{"compound": "Cd5BeSSe5", "space_group": "P3m1", "method": "DFT (LDA)", "formation energy [eV atom⁻¹]": -0.51}
{"compound": "Pd3Au2Ga2", "space_group": "C2/m, monoclinic", "method": "DFT-r2SCAN", "formation energy [eV atom⁻¹]": -0.39}
{"compound": "Au5Cd4", "space_group": "I4/mmm, tetragonal", "method": "r2SCAN+rVV10", "remark": "doubtful: it includes the strain energy of another functional's geometry", "formation energy [eV atom⁻¹]": -0.14}
{"compound": "MgBeCd4S6", "space_group": "Cm, monoclinic", "method": "revTPSS", "remark": "doubtful: it includes the strain energy of another functional's geometry", "formation energy [eV atom⁻¹]": -0.79}